Computed values

Ga(IO3)3 in P6_3, (11-20) facet, terminated by half a plane of Ga over O; r2SCAN meta-GGA; γ_surf: 0.66 J/m2
NiS6F2 in C2/m, (010) facet, terminated by F over 2 S; r2SCAN+rVV10; γ_surf: 0.22 J/m2
ZrSe2S in P2_1/m, (100) facet, terminated by Se over Zr; r2SCAN+rVV10; γ_surf: 0.38 J/m2
ScAsS in Pnma, (001) facet, terminated by Sc over S; r2SCAN meta-GGA; γ_surf: 0.82 J/m2
BaSb2O6 in P-31m, (0001) facet, terminated by half a plane of Ba over 3 O; r2SCAN meta-GGA; γ_surf: 0.84 J/m2
CmPt2 in Fd-3m, (311) surface, ending in half a plane of Pt over Cm; r2SCAN meta-GGA; γ_surf: 1.62 J/m2
PtAs2 in Pa-3, (110) surface, ending in As over Pt2As2; r2SCAN meta-GGA; γ_surf: 1.53 J/m2
C6H2Cl3OTl in C2/c, (10-1) facet, terminated by H over Cl; r2SCAN+rVV10; γ_surf: 0.12 J/m2
Rb2Ag(SCN)3 in P2_1/c, (001) facet, terminated by S over Ag; r2SCAN meta-GGA; γ_surf: 0.15 J/m2
NiNb3Se6 in P6_322, (10-10) facet, terminated by half a plane of Nb2Se4 over NiNb2Se4; r2SCAN meta-GGA; γ_surf: 1.00 J/m2
Ge5Te6 in C2/m, (131) facet, terminated by Ge5Te6 over Ge5Te6; r2SCAN+rVV10; γ_surf: 0.35 J/m2
PdO2 in P4_2/mnm, (101) facet, terminated by O over Pd; r2SCAN meta-GGA; γ_surf: 1.57 J/m2